[r2SCAN meta-GGA] hexagonal CrCoP (space group #189): crystallographic density Dx = 6.85 g/cc, decomposition energy ΔEd (compound minus competing phases) = 15 meV per atom, cohesive energy of the solid = 4.41 eV atom⁻¹, total DOS at the Fermi energy = 0.68 per eV per atom
[PET-MAD, harmonic, on a structure that the potential relaxed and DFT didn't] orthorhombic Zr₂SiN₄ (space group #70): wavenumber of the lowest-lying q = 0 optical phonon computed with an ML potential (negative for an unstable mode) = 134 cm⁻¹, ML-potential frequency of the top Gamma-point phonon excluding the LO shift = 875 cm⁻¹, lowest vibrational wavenumber among modes that double the unit cell (machine-learned force field, negative when imaginary) = 94 cm⁻¹, most negative phonon frequency (MLIP, 0 if no imaginary modes) = 0 cm⁻¹, maximum phonon frequency (machine-learning potential) = 907 cm⁻¹, ⟨ωph⟩ (ML potential) = 452 cm⁻¹
[r²SCAN+rVV10] monoclinic YBi₂SbTe₆ (space group #6): cell volume per atom = 34.6 Å3/atom
[r2SCAN meta-GGA] Mn2SiC (space group P63/mmc): maximum on-site magnetic moment = 1.97 Bohr magnetons, magnetization = 0.00 T, magnitude of the spin polarization at the Fermi level = 0.00 %, energy of the lowest non-ferromagnetic order relative to the ferromagnetic state = -43 meV per magnetic atom
[r2SCAN meta-GGA] TcO3 (space group Pm-3m): cell volume per atom = 13.0 Å3/atom
[r²SCAN+rVV10] tetragonal InSnSb (space group #119): crystallographic density Dx = 5.58 g/cc, decomposition energy ΔEd (compound minus competing phases) = 123 meV per atom, cohesive energy of the solid = 2.98 eV atom⁻¹, total DOS at the Fermi energy = 0.14 per eV per atom
[r²SCAN+U] orthorhombic Y₂CuO₄ (space group #64): formation energy = -3.04 eV atom⁻¹
[GGA-PBEsol] tetragonal V₄PdGa₃ (space group #115): magnetic moment per atom = 0.00 μB/atom
[r2SCAN meta-GGA] Ti3VRu8Ge3Si (space group Pm-3m): cell volume per atom = 13.5 Å3/atom
[r²SCAN+rVV10] Ti3Te7 (space group P-3): formation energy = -0.67 eV atom⁻¹
[r²SCAN+U] monoclinic NiMoO₃ (space group #11): calculated minimum direct band gap = 0.44 eV
[r²SCAN+U] triclinic Mn₂WO₅ (space group #2): formation energy = -2.15 eV atom⁻¹
[r2SCAN meta-GGA] rhombohedral Hf₂Nb₂Fe₇Rh (space group #160): formation energy = -0.19 eV atom⁻¹
[HSE06 hybrid DFT] Sb5O7F9 (space group P1): calculated minimum direct band gap = 4.09 eV, crystallographic density Dx = 4.43 g/cc, decomposition energy ΔEd (compound minus competing phases) = 32 meV per atom
[r²SCAN+U] rhombohedral Ca₃FeRhO₆ (space group #167): magnetic moment per atom = 0.00 μB/atom
[r2SCAN meta-GGA] TiTa5Mn6C2 (space group I41md): bulk modulus K = 151 GPa
[r2SCAN meta-GGA] cubic LiNbFeAl (space group #216): crystallographic density Dx = 5.59 g/cc, decomposition energy ΔEd (compound minus competing phases) = 92 meV per atom, cohesive energy of the solid = 4.20 eV atom⁻¹, total DOS at the Fermi energy = 0.22 per eV per atom
[diffusion Monte Carlo on cohesion (with LDA's fixed nodes)] triclinic AlSi₅B₂₃ (space group #1): diffusion Monte Carlo cohesive energy = 5.73 eV atom⁻¹
[r²SCAN+rVV10] trigonal ScCr₃As₃ (space group #156): crystallographic density Dx = 5.92 g/cc, decomposition energy ΔEd (compound minus competing phases) = 52 meV per atom, cohesive energy of the solid = 4.16 eV atom⁻¹, total DOS at the Fermi energy = 0.17 per eV per atom
[r2SCAN meta-GGA] orthorhombic CaZnSn₂ (space group #36): formation energy = -0.35 eV atom⁻¹
[r²SCAN+U] orthorhombic MnMoBO₄ (space group #62): cell volume per atom = 10.5 Å3/atom
[r2SCAN meta-GGA] rhombohedral calcium ferrite (space group #166): maximum on-site magnetic moment = 3.56 Bohr magnetons, magnetization = 0.00 T, energy of the lowest non-ferromagnetic order relative to the ferromagnetic state = -184 meV per magnetic atom; vs expt.: CaFe2O4 (Pnma): ordered moment 4 μB (for Fe, 4.2 K)
[HSE06, with r²SCAN's spin-orbit correction] tetragonal Cu₂MgSiSe₄ (space group #82), light: 520, lifetime: 1, gap: HSE06, bands: semilocal: calculated band gap Eg in the photovoltaic cell = 2.12 eV
[r2SCAN meta-GGA] AgZnAlO3 (space group P1): crystallographic density Dx = 6.08 g/cc, decomposition energy ΔEd (compound minus competing phases) = 41 meV per atom, cohesive energy of the solid = 4.70 eV atom⁻¹